Relaxed structures from a DFT study of SiH4 adsorbed on Co/Si-terminated CoSi(100) precovered with 4.3 PF3 per nm²

They can include metastable forms and reference structures, such as a clean host or a free molecule. Learned potentials proposed many of the starting structures, and made any amorphous part.

A slab (Co48F15H4P5Si49), relaxed in rev-vdW-DF2 with the first 48 atoms held:
121
Lattice="12.4992 0 0 -3.1248 9.3744 0 0 0 27.5" pbc="T T F"
Co 0 2.219 6
Co 6.25 2.219 6
Co 3.125 5.344 6
Co 9.374 5.344 6
Co 0 8.469 6
Co 6.25 8.469 6
Si 0.983 0 6.055
Si 7.232 0 6.055
Si 4.107 3.125 6.055
Si 10.357 3.125 6.055
Si 0.983 6.25 6.055
Si 7.232 6.25 6.055
Si 4.687 0.58 6.874
Si 10.937 0.58 6.874
Co 2.468 1.562 6.929
Co 8.718 1.562 6.929
Si 1.562 3.704 6.874
Si 7.812 3.704 6.874
Co -0.657 4.687 6.929
Co 5.593 4.687 6.929
Si -1.562 6.829 6.874
Si 4.687 6.829 6.874
Co 2.468 7.812 6.929
Co 8.718 7.812 6.929
Co 4.687 2.468 8.21
Co 10.937 2.468 8.21
Co 1.562 5.593 8.21
Co 7.812 5.593 8.21
Co -1.562 8.718 8.21
Co 4.687 8.718 8.21
Si 0.58 1.562 8.264
Si 6.829 1.562 8.264
Si 3.704 4.687 8.264
Si 9.954 4.687 8.264
Si 0.58 7.812 8.264
Si 6.829 7.812 8.264
Co 5.344 0 9.138
Co 11.594 0 9.138
Si 3.125 0.983 9.084
Si 9.374 0.983 9.084
Co 2.219 3.125 9.138
Co 8.469 3.125 9.138
Si 0 4.107 9.084
Si 6.25 4.107 9.084
Co -0.906 6.25 9.138
Co 5.344 6.25 9.138
Si 3.125 7.232 9.084
Si 9.374 7.232 9.084
Co 0.017 2.219 10.42
Co 6.258 2.222 10.422
Co 3.139 5.345 10.419
Co 9.391 5.345 10.418
Co 0.015 8.471 10.424
Co 6.265 8.469 10.417
Si 0.988 0.008 10.492
Si 7.236 0.008 10.484
Si 4.109 3.136 10.5
Si 10.363 3.127 10.492
Si 0.991 6.25 10.494
Si 7.236 6.251 10.484
Si 4.707 0.572 11.294
Si 10.957 0.563 11.295
Co 2.461 1.562 11.349
Co 8.709 1.572 11.336
Si 1.583 3.683 11.304
Si 7.821 3.694 11.293
Co -0.661 4.69 11.339
Si -1.541 6.818 11.288
Si 4.696 6.811 11.3
Co 2.461 7.813 11.35
Co 8.717 7.809 11.335
Co 5.583 4.694 11.351
Co 4.722 2.449 12.61
Co 10.98 2.428 12.603
Co 1.612 5.551 12.605
Co 7.859 5.565 12.587
Co -1.526 8.69 12.602
Co 4.722 8.7 12.582
Si 6.838 7.748 12.83
Si 0.587 1.472 12.914
Si 6.841 1.506 12.873
Si 3.725 4.614 12.941
Si 9.975 4.615 12.87
Si 0.602 7.738 12.872
Si 3.213 0.865 13.415
Si 9.428 0.89 13.412
Si 0.062 4.01 13.417
Si 6.321 4.031 13.443
Si 3.209 7.133 13.439
Si 9.462 7.11 13.406
Co 2.211 2.965 13.584
Co 8.478 3.013 13.557
Co -0.885 6.129 13.552
Co 5.367 6.153 13.554
Co 2.242 9.249 13.559
Co 8.452 9.206 13.571
H 5.89 6.902 14.774
P 5.641 0.123 15.591
P 2.119 2.875 15.648
P 8.766 3.25 15.589
P -0.609 6.388 15.584
P 8.331 9.074 15.631
Si 5.268 5.801 15.939
F 5.408 1.565 16.198
F 10.206 2.989 16.184
H 5.525 4.349 16.185
F 8.519 4.685 16.207
F 0.834 6.144 16.184
F -0.865 7.827 16.186
F 3.949 9.22 16.2
F 6.91 9.282 16.312
F 2.417 1.508 16.391
F 0.74 3.2 16.358
H 3.896 6.181 16.378
F 8.682 7.709 16.362
F 12.274 0.647 16.585
F 3.019 3.784 16.572
F 7.959 2.435 16.668
F -1.412 5.577 16.667
F 1.691 8.702 16.67
H 6.232 6.513 16.834

A slab (Co48F15H4P5Si49), relaxed in rev-vdW-DF2 with the first 48 atoms held:
121
Lattice="12.4992 0 0 -3.1248 9.3744 0 0 0 27.5" pbc="T T F"
Co 0 2.219 6
Co 6.25 2.219 6
Co 3.125 5.344 6
Co 9.374 5.344 6
Co 0 8.469 6
Co 6.25 8.469 6
Si 0.983 0 6.055
Si 7.232 0 6.055
Si 4.107 3.125 6.055
Si 10.357 3.125 6.055
Si 0.983 6.25 6.055
Si 7.232 6.25 6.055
Si 4.687 0.58 6.874
Si 10.937 0.58 6.874
Co 2.468 1.562 6.929
Co 8.718 1.562 6.929
Si 1.562 3.704 6.874
Si 7.812 3.704 6.874
Co -0.657 4.687 6.929
Co 5.593 4.687 6.929
Si -1.562 6.829 6.874
Si 4.687 6.829 6.874
Co 2.468 7.812 6.929
Co 8.718 7.812 6.929
Co 4.687 2.468 8.21
Co 10.937 2.468 8.21
Co 1.562 5.593 8.21
Co 7.812 5.593 8.21
Co -1.562 8.718 8.21
Co 4.687 8.718 8.21
Si 0.58 1.562 8.264
Si 6.829 1.562 8.264
Si 3.704 4.687 8.264
Si 9.954 4.687 8.264
Si 0.58 7.812 8.264
Si 6.829 7.812 8.264
Co 5.344 0 9.138
Co 11.594 0 9.138
Si 3.125 0.983 9.084
Si 9.374 0.983 9.084
Co 2.219 3.125 9.138
Co 8.469 3.125 9.138
Si 0 4.107 9.084
Si 6.25 4.107 9.084
Co -0.906 6.25 9.138
Co 5.344 6.25 9.138
Si 3.125 7.232 9.084
Si 9.374 7.232 9.084
Co 0.019 2.218 10.418
Co 6.263 2.22 10.423
Co 3.14 5.346 10.421
Co 9.387 5.346 10.42
Co 0.014 8.471 10.422
Co 6.262 8.47 10.418
Si 0.987 0.004 10.494
Si 7.237 0.002 10.494
Si 4.112 3.13 10.491
Si 10.365 3.124 10.482
Si 0.989 6.258 10.494
Si 7.233 6.26 10.488
Si 4.702 0.566 11.298
Si 10.95 0.562 11.298
Co 2.465 1.56 11.348
Co 8.712 1.57 11.343
Si 1.588 3.687 11.293
Si 7.827 3.697 11.288
Co -0.657 4.685 11.328
Co 5.585 4.688 11.345
Si -1.541 6.815 11.3
Si 4.7 6.812 11.303
Co 8.709 7.816 11.341
Co 2.459 7.817 11.354
Co 4.726 2.443 12.598
Co 10.983 2.437 12.589
Co 1.604 5.558 12.603
Co 7.845 5.574 12.591
Co -1.525 8.686 12.602
Co 4.731 8.685 12.602
Si 9.965 4.63 12.819
Si 0.596 1.479 12.891
Si 6.854 1.503 12.866
Si 3.717 4.611 12.896
Si 0.6 7.735 12.915
Si 6.838 7.741 12.893
Si 3.21 0.872 13.433
Si 9.439 0.897 13.429
Si 0.077 3.994 13.392
Si 6.337 3.998 13.419
Si 3.19 7.14 13.44
Si 9.444 7.132 13.419
Co 2.226 2.977 13.565
Co 8.499 3.026 13.556
Co -0.91 6.107 13.557
Co 5.348 6.104 13.57
Co 8.463 9.241 13.565
Co 2.247 9.269 13.57
H -1.226 5.496 14.919
P 5.729 0.26 15.577
P 2.25 3.133 15.627
P 8.877 3.388 15.561
P 5.489 6.138 15.634
P 8.542 9.336 15.629
Si -0.403 6.726 15.826
H -0.643 8.199 15.86
H 1.037 6.408 16.035
F 7.201 0.073 16.121
F 5.493 1.732 16.108
F 10.35 3.167 16.104
F 8.707 4.873 16.089
F 0.066 1.061 16.319
F 3.209 4.184 16.313
F 6.601 7.026 16.315
F 0.936 3.579 16.391
F 5.803 4.815 16.444
F 10.349 0.259 16.452
F 2.631 1.904 16.545
F 4.275 6.644 16.511
F 9.065 8.114 16.488
F 8.116 2.668 16.734
F 1.864 8.886 16.751
H -1.158 6.149 16.983

A slab (Co48F15H4P5Si49), relaxed in rev-vdW-DF2 with the first 48 atoms held:
121
Lattice="12.4992 0 0 -3.1248 9.3744 0 0 0 27.5" pbc="T T F"
Co 0 2.219 6
Co 6.25 2.219 6
Co 3.125 5.344 6
Co 9.374 5.344 6
Co 0 8.469 6
Co 6.25 8.469 6
Si 0.983 0 6.055
Si 7.232 0 6.055
Si 4.107 3.125 6.055
Si 10.357 3.125 6.055
Si 0.983 6.25 6.055
Si 7.232 6.25 6.055
Si 4.687 0.58 6.874
Si 10.937 0.58 6.874
Co 2.468 1.562 6.929
Co 8.718 1.562 6.929
Si 1.562 3.704 6.874
Si 7.812 3.704 6.874
Co -0.657 4.687 6.929
Co 5.593 4.687 6.929
Si -1.562 6.829 6.874
Si 4.687 6.829 6.874
Co 2.468 7.812 6.929
Co 8.718 7.812 6.929
Co 4.687 2.468 8.21
Co 10.937 2.468 8.21
Co 1.562 5.593 8.21
Co 7.812 5.593 8.21
Co -1.562 8.718 8.21
Co 4.687 8.718 8.21
Si 0.58 1.562 8.264
Si 6.829 1.562 8.264
Si 3.704 4.687 8.264
Si 9.954 4.687 8.264
Si 0.58 7.812 8.264
Si 6.829 7.812 8.264
Co 5.344 0 9.138
Co 11.594 0 9.138
Si 3.125 0.983 9.084
Si 9.374 0.983 9.084
Co 2.219 3.125 9.138
Co 8.469 3.125 9.138
Si 0 4.107 9.084
Si 6.25 4.107 9.084
Co -0.906 6.25 9.138
Co 5.344 6.25 9.138
Si 3.125 7.232 9.084
Si 9.374 7.232 9.084
Co 0.009 2.222 10.422
Co 6.267 2.219 10.42
Co 3.141 5.345 10.418
Co 9.389 5.345 10.419
Co 0.015 8.469 10.417
Co 6.264 8.471 10.424
Si 0.986 0.008 10.484
Si 7.237 0.008 10.492
Si 4.114 3.127 10.492
Si 10.358 3.136 10.5
Si 0.987 6.251 10.484
Si 7.241 6.25 10.494
Si 4.707 0.563 11.295
Si 10.956 0.572 11.294
Co 2.46 1.572 11.336
Co 8.711 1.562 11.349
Si 1.571 3.694 11.293
Si 7.833 3.683 11.304
Co 5.589 4.689 11.339
Si -1.553 6.812 11.3
Si 4.709 6.818 11.288
Co 2.468 7.809 11.335
Co 8.71 7.813 11.35
Co -0.667 4.694 11.352
Co 4.731 2.428 12.603
Co 10.972 2.449 12.611
Co 1.609 5.564 12.587
Co 7.862 5.551 12.605
Co -1.527 8.7 12.581
Co 4.723 8.69 12.602
Si 0.589 7.748 12.83
Si 0.591 1.506 12.873
Si 6.836 1.472 12.914
Si 3.725 4.615 12.87
Si 9.975 4.614 12.941
Si 6.851 7.738 12.872
Si 3.179 0.889 13.412
Si 9.463 0.865 13.415
Si 0.071 4.032 13.444
Si 6.312 4.009 13.416
Si 3.212 7.11 13.406
Si 9.458 7.133 13.439
Co 2.229 3.013 13.557
Co 8.46 2.965 13.584
Co 5.365 6.128 13.552
Co -0.883 6.154 13.554
Co 2.203 9.206 13.571
Co 8.492 9.249 13.559
H -0.369 6.911 14.771
P 11.89 0.124 15.591
P 8.369 2.877 15.647
P 2.52 3.247 15.589
P 5.643 6.387 15.583
P 2.082 9.075 15.631
Si -0.97 5.794 15.936
F 11.662 1.568 16.197
F 3.962 2.983 16.18
H -0.718 4.34 16.177
F 2.276 4.681 16.21
F 7.088 6.146 16.18
F 5.386 7.825 16.187
F -2.303 9.216 16.202
F 0.66 9.269 16.311
F 8.665 1.508 16.391
F 6.992 3.204 16.359
H 10.164 6.178 16.39
F 2.446 7.714 16.363
F 6.015 0.656 16.585
F 9.273 3.784 16.57
F 1.716 2.43 16.668
F 4.844 5.573 16.667
F 7.936 8.707 16.67
H 0.009 6.495 16.823

A slab (Co48F15H4P5Si49), relaxed in rev-vdW-DF2 with the first 48 atoms held:
121
Lattice="12.4992 0 0 -3.1248 9.3744 0 0 0 27.5" pbc="T T F"
Co 0 2.219 6
Co 6.25 2.219 6
Co 3.125 5.344 6
Co 9.374 5.344 6
Co 0 8.469 6
Co 6.25 8.469 6
Si 0.983 0 6.055
Si 7.232 0 6.055
Si 4.107 3.125 6.055
Si 10.357 3.125 6.055
Si 0.983 6.25 6.055
Si 7.232 6.25 6.055
Si 4.687 0.58 6.874
Si 10.937 0.58 6.874
Co 2.468 1.562 6.929
Co 8.718 1.562 6.929
Si 1.562 3.704 6.874
Si 7.812 3.704 6.874
Co -0.657 4.687 6.929
Co 5.593 4.687 6.929
Si -1.562 6.829 6.874
Si 4.687 6.829 6.874
Co 2.468 7.812 6.929
Co 8.718 7.812 6.929
Co 4.687 2.468 8.21
Co 10.937 2.468 8.21
Co 1.562 5.593 8.21
Co 7.812 5.593 8.21
Co -1.562 8.718 8.21
Co 4.687 8.718 8.21
Si 0.58 1.562 8.264
Si 6.829 1.562 8.264
Si 3.704 4.687 8.264
Si 9.954 4.687 8.264
Si 0.58 7.812 8.264
Si 6.829 7.812 8.264
Co 5.344 0 9.138
Co 11.594 0 9.138
Si 3.125 0.983 9.084
Si 9.374 0.983 9.084
Co 2.219 3.125 9.138
Co 8.469 3.125 9.138
Si 0 4.107 9.084
Si 6.25 4.107 9.084
Co -0.906 6.25 9.138
Co 5.344 6.25 9.138
Si 3.125 7.232 9.084
Si 9.374 7.232 9.084
Co 0.015 2.22 10.417
Co 6.264 2.221 10.424
Co 3.142 5.344 10.42
Co 9.383 5.346 10.422
Co 0.017 8.469 10.418
Co 6.264 8.47 10.419
Si 0.987 0.001 10.484
Si 7.241 0.001 10.494
Si 4.112 3.133 10.492
Si 10.361 3.133 10.484
Si 0.989 6.252 10.492
Si 7.233 6.26 10.499
Si 4.709 0.569 11.288
Si 10.946 0.562 11.301
Co 2.468 1.56 11.335
Co 8.71 1.563 11.35
Si 1.582 3.688 11.295
Si 7.831 3.696 11.294
Co -0.665 4.697 11.336
Co 5.586 4.687 11.349
Si -1.554 6.818 11.293
Si 4.708 6.808 11.304
Co 2.464 7.814 11.339
Co 8.708 7.819 11.351
Co 4.723 2.441 12.602
Co 10.972 2.451 12.582
Co 1.606 5.553 12.603
Co 7.847 5.573 12.61
Co -1.516 8.689 12.586
Co 4.737 8.676 12.605
Si 0.589 1.499 12.83
Si 6.851 1.489 12.872
Si 3.711 4.597 12.913
Si 9.965 4.631 12.873
Si 0.6 7.74 12.869
Si 6.85 7.739 12.941
Si 3.212 0.861 13.406
Si 9.459 0.884 13.439
Si 0.054 4.014 13.412
Si 6.338 3.99 13.415
Si 3.187 7.135 13.416
Si 9.446 7.156 13.442
Co 2.203 2.956 13.571
Co 8.492 3 13.559
Co -0.896 6.138 13.557
Co 5.335 6.09 13.584
Co 2.239 9.254 13.552
Co 8.492 9.277 13.554
H 12.148 0.647 14.775
P 5.64 0.139 15.584
P 2.083 2.822 15.63
P 8.764 3.25 15.591
P 5.24 6.004 15.647
P -0.609 6.375 15.589
Si 8.383 8.935 15.942
F 5.383 1.578 16.185
F 10.196 2.971 16.201
F 8.534 4.694 16.196
F 0.832 6.115 16.184
H 8.639 7.484 16.192
F -0.858 7.81 16.208
F 3.958 9.271 16.184
F 0.665 3.038 16.315
F 2.426 1.453 16.358
F 5.547 4.641 16.395
F 3.857 6.32 16.353
H 7.01 9.318 16.372
F 2.909 3.761 16.586
F 6.13 6.923 16.571
F 7.936 2.458 16.67
F -1.414 5.559 16.668
F 1.713 8.702 16.667
H -0.032 0.276 16.84

A slab (Co48F15H4P5Si49), relaxed in rev-vdW-DF2 with the first 48 atoms held:
121
Lattice="12.4992 0 0 -3.1248 9.3744 0 0 0 27.5" pbc="T T F"
Co 0 2.219 6
Co 6.25 2.219 6
Co 3.125 5.344 6
Co 9.374 5.344 6
Co 0 8.469 6
Co 6.25 8.469 6
Si 0.983 0 6.055
Si 7.232 0 6.055
Si 4.107 3.125 6.055
Si 10.357 3.125 6.055
Si 0.983 6.25 6.055
Si 7.232 6.25 6.055
Si 4.687 0.58 6.874
Si 10.937 0.58 6.874
Co 2.468 1.562 6.929
Co 8.718 1.562 6.929
Si 1.562 3.704 6.874
Si 7.812 3.704 6.874
Co -0.657 4.687 6.929
Co 5.593 4.687 6.929
Si -1.562 6.829 6.874
Si 4.687 6.829 6.874
Co 2.468 7.812 6.929
Co 8.718 7.812 6.929
Co 4.687 2.468 8.21
Co 10.937 2.468 8.21
Co 1.562 5.593 8.21
Co 7.812 5.593 8.21
Co -1.562 8.718 8.21
Co 4.687 8.718 8.21
Si 0.58 1.562 8.264
Si 6.829 1.562 8.264
Si 3.704 4.687 8.264
Si 9.954 4.687 8.264
Si 0.58 7.812 8.264
Si 6.829 7.812 8.264
Co 5.344 0 9.138
Co 11.594 0 9.138
Si 3.125 0.983 9.084
Si 9.374 0.983 9.084
Co 2.219 3.125 9.138
Co 8.469 3.125 9.138
Si 0 4.107 9.084
Si 6.25 4.107 9.084
Co -0.906 6.25 9.138
Co 5.344 6.25 9.138
Si 3.125 7.232 9.084
Si 9.374 7.232 9.084
Co 0.015 2.22 10.417
Co 6.264 2.221 10.424
Co 3.142 5.344 10.42
Co 9.383 5.347 10.422
Co 0.016 8.47 10.418
Co 6.264 8.47 10.419
Si 0.987 0.001 10.484
Si 7.241 0.001 10.494
Si 4.112 3.133 10.492
Si 10.361 3.133 10.484
Si 0.989 6.252 10.492
Si 7.234 6.26 10.5
Si 4.709 0.569 11.289
Si 10.946 0.562 11.3
Co 2.468 1.56 11.335
Co 8.71 1.564 11.35
Si 1.582 3.688 11.295
Si 7.832 3.697 11.294
Co -0.665 4.697 11.336
Co 5.586 4.686 11.349
Si -1.554 6.819 11.293
Si 4.708 6.808 11.304
Co 2.464 7.814 11.339
Co 8.707 7.819 11.351
Co 4.723 2.44 12.602
Co 10.972 2.45 12.581
Co 1.606 5.553 12.603
Co 7.847 5.574 12.611
Co -1.516 8.69 12.587
Co 4.737 8.676 12.605
Si 0.589 1.498 12.83
Si 6.851 1.488 12.872
Si 3.711 4.597 12.913
Si 9.965 4.631 12.873
Si 0.6 7.74 12.869
Si 6.85 7.739 12.941
Si 3.212 0.861 13.407
Si 9.458 0.883 13.438
Si 0.054 4.015 13.412
Si 6.338 3.99 13.415
Si 3.187 7.134 13.417
Si 9.445 7.157 13.443
Co 2.202 2.956 13.571
Co 8.492 3 13.559
Co -0.896 6.138 13.557
Co 5.336 6.089 13.584
Co 2.24 9.253 13.552
Co 8.491 9.278 13.554
H 12.127 0.662 14.772
P 5.644 0.137 15.584
P 2.078 2.829 15.631
P 8.766 3.247 15.591
P 5.248 5.994 15.648
P -0.608 6.377 15.588
Si 8.401 8.916 15.936
F 5.388 1.575 16.187
F 10.198 2.971 16.2
F 8.531 4.689 16.198
F 0.831 6.11 16.184
H 8.665 7.464 16.176
F -0.849 7.813 16.205
F 3.964 9.269 16.18
F 0.652 3.021 16.307
F 2.445 1.473 16.369
F 5.529 4.617 16.383
F 3.878 6.334 16.366
H 7.031 9.288 16.385
F 2.879 3.792 16.584
F 6.167 6.883 16.573
F 7.941 2.451 16.67
F -1.419 5.566 16.668
F 1.72 8.698 16.668
H -0.004 0.252 16.827

A slab (Co48F15H4P5Si49), relaxed in rev-vdW-DF2 with the first 48 atoms held:
121
Lattice="12.4992 0 0 -3.1248 9.3744 0 0 0 27.5" pbc="T T F"
Co 0 2.219 6
Co 6.25 2.219 6
Co 3.125 5.344 6
Co 9.374 5.344 6
Co 0 8.469 6
Co 6.25 8.469 6
Si 0.983 0 6.055
Si 7.232 0 6.055
Si 4.107 3.125 6.055
Si 10.357 3.125 6.055
Si 0.983 6.25 6.055
Si 7.232 6.25 6.055
Si 4.687 0.58 6.874
Si 10.937 0.58 6.874
Co 2.468 1.562 6.929
Co 8.718 1.562 6.929
Si 1.562 3.704 6.874
Si 7.812 3.704 6.874
Co -0.657 4.687 6.929
Co 5.593 4.687 6.929
Si -1.562 6.829 6.874
Si 4.687 6.829 6.874
Co 2.468 7.812 6.929
Co 8.718 7.812 6.929
Co 4.687 2.468 8.21
Co 10.937 2.468 8.21
Co 1.562 5.593 8.21
Co 7.812 5.593 8.21
Co -1.562 8.718 8.21
Co 4.687 8.718 8.21
Si 0.58 1.562 8.264
Si 6.829 1.562 8.264
Si 3.704 4.687 8.264
Si 9.954 4.687 8.264
Si 0.58 7.812 8.264
Si 6.829 7.812 8.264
Co 5.344 0 9.138
Co 11.594 0 9.138
Si 3.125 0.983 9.084
Si 9.374 0.983 9.084
Co 2.219 3.125 9.138
Co 8.469 3.125 9.138
Si 0 4.107 9.084
Si 6.25 4.107 9.084
Co -0.906 6.25 9.138
Co 5.344 6.25 9.138
Si 3.125 7.232 9.084
Si 9.374 7.232 9.084
Co 0.016 2.221 10.418
Co 6.261 2.21 10.415
Co 3.143 5.349 10.425
Co 9.385 5.35 10.425
Co 0.016 8.474 10.422
Co 6.263 8.469 10.421
Si 0.987 0.011 10.49
Si 7.236 0.001 10.496
Si 4.108 3.127 10.486
Si 10.362 3.13 10.49
Si 7.233 6.25 10.493
Si 0.991 6.258 10.492
Si 4.705 0.571 11.295
Si 10.957 0.564 11.297
Co 2.46 1.567 11.346
Co 8.714 1.57 11.334
Si 1.577 3.689 11.301
Si 7.82 3.694 11.302
Co -0.667 4.692 11.339
Co 5.608 4.653 11.3
Si -1.542 6.823 11.29
Si 4.699 6.806 11.305
Co 8.713 7.812 11.344
Co 2.469 7.814 11.359
Co 10.987 2.437 12.598
Co 4.727 2.457 12.593
Co 1.599 5.562 12.591
Co 7.851 5.576 12.611
Co -1.523 8.7 12.596
Co 4.737 8.711 12.607
Si 0.595 1.488 12.907
Si 6.845 1.523 12.868
Si 3.721 4.634 12.878
Si 9.976 4.621 12.865
Si 0.606 7.75 12.865
Si 6.847 7.752 12.877
Si 3.208 0.889 13.424
Si 9.444 0.899 13.417
Si 0.069 4.02 13.425
Si 6.316 4.042 13.442
Co 5.324 6.166 13.42
Si 9.465 7.123 13.414
Si 3.218 7.144 13.473
Co 2.232 9.28 13.55
Co 2.224 2.995 13.564
Co 8.498 3.009 13.553
Co -0.882 6.141 13.552
Co 8.472 9.225 13.569
P 5.659 0.179 15.58
P 2.319 3.109 15.63
P 8.803 3.273 15.583
P -0.61 6.465 15.575
P 8.417 9.169 15.635
F 5.55 1.657 16.134
F 10.277 3.11 16.133
F -0.899 7.915 16.135
F 8.483 4.693 16.2
F 0.836 6.281 16.184
F 3.938 9.184 16.202
F 3.287 4.156 16.31
F 10.193 0.159 16.384
F 1.011 3.468 16.446
F 8.685 7.811 16.408
F 0.008 0.711 16.481
F 2.737 1.85 16.49
F 8.088 2.41 16.687
F -1.4 5.668 16.679
F 1.641 8.869 16.68
H 8.632 6.17 18.92
H 9.855 4.076 19.114
Si 9.642 5.421 19.719
H -1.572 6.173 19.725
H 9.153 5.263 21.116

A slab (Co48F15H4P5Si49), relaxed in rev-vdW-DF2 with the first 48 atoms held:
121
Lattice="12.4992 0 0 -3.1248 9.3744 0 0 0 27.5" pbc="T T F"
Co 0 2.219 6
Co 6.25 2.219 6
Co 3.125 5.344 6
Co 9.374 5.344 6
Co 0 8.469 6
Co 6.25 8.469 6
Si 0.983 0 6.055
Si 7.232 0 6.055
Si 4.107 3.125 6.055
Si 10.357 3.125 6.055
Si 0.983 6.25 6.055
Si 7.232 6.25 6.055
Si 4.687 0.58 6.874
Si 10.937 0.58 6.874
Co 2.468 1.562 6.929
Co 8.718 1.562 6.929
Si 1.562 3.704 6.874
Si 7.812 3.704 6.874
Co -0.657 4.687 6.929
Co 5.593 4.687 6.929
Si -1.562 6.829 6.874
Si 4.687 6.829 6.874
Co 2.468 7.812 6.929
Co 8.718 7.812 6.929
Co 4.687 2.468 8.21
Co 10.937 2.468 8.21
Co 1.562 5.593 8.21
Co 7.812 5.593 8.21
Co -1.562 8.718 8.21
Co 4.687 8.718 8.21
Si 0.58 1.562 8.264
Si 6.829 1.562 8.264
Si 3.704 4.687 8.264
Si 9.954 4.687 8.264
Si 0.58 7.812 8.264
Si 6.829 7.812 8.264
Co 5.344 0 9.138
Co 11.594 0 9.138
Si 3.125 0.983 9.084
Si 9.374 0.983 9.084
Co 2.219 3.125 9.138
Co 8.469 3.125 9.138
Si 0 4.107 9.084
Si 6.25 4.107 9.084
Co -0.906 6.25 9.138
Co 5.344 6.25 9.138
Si 3.125 7.232 9.084
Si 9.374 7.232 9.084
Co 0.016 2.224 10.424
Co 6.263 2.219 10.423
Co 3.136 5.335 10.417
Co 9.389 5.346 10.42
Co 0.019 8.474 10.426
Co 6.261 8.475 10.427
Si 0.991 0.008 10.493
Si 7.233 0 10.494
Si 4.111 3.126 10.497
Si 10.361 3.135 10.491
Si 0.983 6.252 10.487
Si 7.236 6.255 10.491
Si 4.699 0.556 11.306
Si 10.958 0.573 11.292
Co 8.713 1.563 11.344
Si 1.581 3.695 11.296
Si 7.832 3.689 11.299
Co -0.665 4.692 11.345
Co 5.589 4.696 11.335
Si -1.548 6.813 11.302
Si 4.694 6.819 11.304
Co 2.483 7.779 11.301
Co 8.707 7.818 11.34
Co 2.469 1.565 11.359
Co 4.737 2.463 12.607
Co 10.977 2.451 12.597
Co 1.603 5.582 12.593
Co 7.861 5.562 12.599
Co -1.525 8.688 12.593
Co 4.726 8.703 12.611
Si 0.606 1.501 12.865
Si 6.845 1.503 12.875
Si 3.72 4.649 12.867
Si 9.969 4.614 12.904
Si 6.851 7.748 12.864
Si 0.596 7.76 12.879
Si 9.465 0.874 13.416
Si 0.083 4.013 13.423
Si 6.317 4.026 13.419
Si 9.443 7.145 13.427
Si 3.189 7.168 13.445
Co 2.198 9.291 13.423
Si 3.217 0.896 13.476
Co 2.233 3.031 13.549
Co 8.47 2.976 13.569
Co -0.9 6.119 13.563
Co 5.371 6.136 13.555
Co 8.492 9.266 13.555
P 11.897 0.215 15.578
P 8.41 2.918 15.635
P 2.54 3.309 15.579
P -0.8 6.219 15.629
P 5.673 6.411 15.586
F 11.619 1.67 16.135
F 2.409 4.783 16.139
F 7.144 6.236 16.14
F 0.849 0.029 16.176
F 3.958 2.966 16.184
F 5.366 7.834 16.199
F 0.195 7.24 16.311
F 8.677 1.56 16.407
F 7.063 3.282 16.387
F 9.377 3.833 16.482
F -0.402 4.944 16.476
F -2.093 6.598 16.459
F 1.672 2.605 16.687
F 4.948 5.559 16.691
F 7.99 8.801 16.691
H 3.879 0.531 17.929
H 1.925 7.963 18.803
Si 1.31 9.272 19.16
H 5.47 0.79 19.75
H 0.211 9.058 20.141
